First-principles data

crystal, system, functional, remark, electric quadrupole interaction constant C_Q(⁶⁷Zn) [MHz], asymmetry parameter η of the electric field gradient tensor
low-density amorphous InGaZnO4 (5.24 g/cm³), "Zn atom (bonded to 4 O; 3.45 Å from the defect) at interstitial H (charge -1; as H on metal; nearest metals In at 1.9 Å, In at 2.1 Å, Ga at 3.1 Å, Ga at 3.1 Å and Zn at 3.4 Å)", r2SCAN meta-GGA, such values missed their lab check; a learned potential made the glass; usually not the lowest form at this charge, -25.1, 0.56